1. Mg₂Hg₂Pb₃GeAs₈ in C2, monoclinic: MS2 (remark: doubtful: it includes the strain energy of another functional's geometry) heat of formation 0.0 eV atom⁻¹